DFT results

HgCd₄Mg₂Se₇ (R3m), neutral Hg antisite on the Mg site (Hg(Mg)) (site 2 of 2), periodic cell with 42 atoms by HSE06 → computed widest gap near the Fermi level 1.144 eV, computed gap between filled and empty levels 1.144 eV
C40 CrSi2 (P6222) by GW (G₀W₀@r2SCAN) → computed widest gap near the Fermi level 0.526 eV, computed gap between filled and empty levels 0.526 eV; vs measured: band gap 0.35 eV (C40, thermal gap, resistivity and Hall effect)